{"compound": "clean Ru(0001)", "system": "reaction Ru(tmm)(CO)3 → Ru(tmm)(CO)2* + CO* (Ru(tmm)(CO)3 = tricarbonyl(trimethylenemethane)ruthenium) at a full inhibitor layer of 2,2,6,6-tetramethyl-3,5-heptanedione (enol) (bound by Hthd → C11H19O2* + ½ H2; 1.9 per nm²), less one molecule per cell,, 1.57 nm² cell", "method": "optB88-vdW//r2SCAN+rVV10", "remark": "not checked against measurements; the inhibitors move aside, over an unknown barrier", "ΔE‡ relative to the separated reactants [eV]": -3.44, "ΔE_TS, inhibited minus uninhibited surface, each at its best site [eV]": -0.29, "ΔE_rxn (separated reactants → adsorbed products) [eV]": -3.67}